| Formula | Symmetry | System | Theory | Smallest-magnitude principal component of the carbon-13 HFC tensor [MHz] | Middle principal component of the carbon-13 HFC tensor (ordered by magnitude) [MHz] | A(¹³C) principal value (largest in magnitude) [MHz] | Core polarisation term of the ¹³C isotropic HFCC [MHz] |
|---|---|---|---|---|---|---|---|
| 4H-SiC | P63mc | Re on Si's site, 4H polytype, charge +1, spin 1, on the quasi-cubic site of Si, about C3v symmetry, nucleus: C with 4 Si at 1.87 to 1.89 Å, 4.38 Å from the atom with the most spin, mean of 6 alike | HSE06 | 0.87 | 0.95 | 2.03 | -0.18 |